{"compound": "barium copper telluride (BaCuTe2)", "space_group": "P21/c, monoclinic", "method": "r2SCANh", "computed least direct gap [eV]": 1.30, "density [g/cm³]": 6.21, "energy above competing phases [meV/atom]": 76}